r²SCAN+rVV10 run on Si(110) with adsorbed H covering the rest of the surface, band of the Ge-Si stretch of SiH2 bonded to Cl and Ge (one mode per cell) at the reacting site after the step SiH2Cl2(g) → SiH2Cl* + Cl* (at two bonded surface atoms (bare Si and bare Ge)), cell area 1.3 nm² (remark: not checked against measurements; the product may have lower forms; less sure, as it couples to atoms that were held) finished: surface-normal component of the infrared intensity per cell = 0.0 km/mol